We ran DD-PBE0 on HSE06 geometries on the In_Si–V_Si center in Si (charge -1, spin 1, about D3d symmetry, nucleus: Si with 3 Si at 2.35 to 2.39 Å and 1 In at 2.83 Å, with the most spin, mean of 6 alike) and found that its net spin on the atom (in its Voronoi cell) is 0.181 electrons. We ran HSE06-D3(BJ)//r²SCAN+rVV10 with a ωB97M-V cluster correction on the etch step (*O)SiF3 + HF(g) + HF(g) → *OH + HF(g) + SiF4(g) (HF breaking the last Si-O back bond, with a second HF as the proton's relay; once the site has reacted with 1 HF) on α-quartz SiO2(0001) with 9.7 F per nm² (1.44 nm² cell) (remark: not checked against measurements) and found that its reaction energy (from the separated reactants to the separated products) is -0.08 eV, its reaction energy (from the separated reactants to the adsorbed products, before desorption) is -0.86 eV and its desorption energy of both gaseous products is 0.78 eV. We ran PBEsol ΔSCF on r²SCAN geometries on the Ge_Si–V_N center in beta-Si3N4 (charge -1, on the N site with 3 Si at 1.73 to 1.74 Å, atom: N with 2 Si at 1.69 to 1.70 Å and 1 Ge at 1.89 Å, 1.9 Å from the defect) (remark: such values missed their lab check) and found that its core-level N 1s binding-energy shift (relative to the same site in the perfect crystal) is -1.04 eV and its core-level N 1s binding-energy shift (relative to the mean over N's sites in the perfect crystal) is -1.32 eV. We ran PBEsol on HSE06 geometries on interstitial C next to interstitial C in 4H-SiC (P63mc) (4H polytype, charge +1, spin 1/2, about Cs symmetry, nucleus: C with 2 C at 1.32 to 1.39 Å and 1 Si at 1.78 Å, part of the defect and with the most spin) and found that its isotropic ¹³C hyperfine coupling a is 3.59 MHz, its axial ¹³C hyperfine coupling b (A∥ = a + 2b) is 21.8 MHz and its net spin on the atom (in its Voronoi cell) is 0.174 electrons.